According to r2SCAN+rVV10, InPuOTe2 (space group P4/nmm, no. 129) has a Pu atomic magnetic moment μ(Pu) of 4.15 μB and an O atomic magnetic moment μ(O) of -0.05 μB. According to r²SCAN, CaY5Ag4 (space group P4/mmm, no. 123) has an atomic volume of 26.7 Å3/atom.